Within rev-vdW-DF2, hcp Ru (P63/mmc) is found to have a minimum Ru-Ru distance of 2.649 angstrom.